Within WC, Hf6Fe5Co [Immm] is found to have a net spin moment of 0.1 Bohr magnetons per atom. Hf2 N3 Ti2 [C2/m] was studied in SevenNet-0 (machine-learned potential) (remark: without LO-TO splitting), where its top zone-centre optical mode equals 555 cm^-1. Within PBEsol, Ge1 La3 Pd3 (010) [Imm2] (film thickness 4.3 Å) is found to have a specific surface energy of 1.1 J m⁻². Within r2SCAN+rVV10, zinc at the palladium position (site 2 of 2) in Ca2 Pd1 [P31m] (on 1 of 9 sublattice sites) is found to have a substitution energy of 1.0 eV. Within SevenNet-l3i5 (machine-learned potential), La3ZnN [R-3c] (remark: without LO-TO splitting) is found to have a top zone-centre optical mode of 326 cm^-1. Cu substituting for Mn (7-fold site) in LaMn3Ge2 [P63/mmc] (16.7% Cu) was studied in r2SCAN, where its maximum local spin moment equals 4.130 μB. Within rev-vdW-DF2, Pt2 Si2 Ti1 Zr1 (010) [Pmc21] (film thickness 14.9 Å) is found to have a workfunction of 4.1 eV. Within PBEsol+SOC, Sn substituting for Al (next to 6 Al and 6 Cu) in Ni3Cu3Al2 [P3m1] (25% Sn) is found to have a DOS near E_F (about ±0.4 eV) of 0.823 states/eV per atom, a net spin magnetic moment per cell of 2.652 μB, a maximum local spin moment of 0.625 μB and a largest absolute orbital contribution to an atom's magnetic moment of 0.061 μB. Iron at the molybdenum position in F6 Mg1 Mo1 [P-31c] (on 1 of 6 sublattice sites) was studied in r2SCAN, where its net spin magnetic moment per cell equals 14 μB and its maximum local spin moment equals 4.206 μB. Au6 Mg1 Zr1 [C2/m] was studied in HSE06, where its DOS near E_F (about ±0.4 eV) equals 0.287 states/eV per atom. Within r2SCAN, bismuth at the polonium position in Po1 Y1 [Fm-3m] (6.25% Bi-doped) is found to have an a-axis lattice constant of 6.338 Å, a ⟨d_NN⟩ (dopant site, 6-fold coordination) of 3.085 Å and a change in average atomic volume of 0.059 %. Co3 Ni3 W2 (10-10) [R32] (film thickness 5.8 Å) was studied in WC, where its net spin moment equals 0.4 Bohr magnetons per atom. MnPdCo3Ni3 [Pm] was studied in OFR2 (remark: doubtful: it includes the strain energy of another functional's geometry), where its E_form equals 0.0 eV per atom. The (11-20) surface of Ba2SrAg [R3m] (9.0 Å film) was studied in vdW-DF3-opt2, where its workfunction equals 2.7 eV. Ge1 Ru6 Si5 [Pmmm] was studied in r2SCAN, where its DOS near E_F (about ±0.4 eV) equals 0.153 states/eV per atom. Within rVV10, a 2D sheet of As1 Br1 S1 [P21/m] (3-layer-thick film) is found to have an electron affinity χ of 5.1 eV.